the gas-phase reaction As(NEt2)3 + H2O → As(NEt2)2(OH) + HNEt2
functional: PBE0-D3(BJ)
remark: not checked against measurements; the barrier from the reactants' complex may be much higher
H_TS − ΣH(separated reactants) at 298 K, one step: 63.0 kJ mol⁻¹
entropy change from separated reactants to the transition state of one step (298 K, 1 bar): -170 J/(mol K)

the gas-phase reaction SiEt4 + H2O → SiEt3(OH) + C2H6
functional: CCSD(T)//PBE0-D3(BJ)
remark: not checked against measurements; the barrier from the reactants' complex may be much higher
H_TS − ΣH(separated reactants) at 298 K, one step: 210.3 kJ mol⁻¹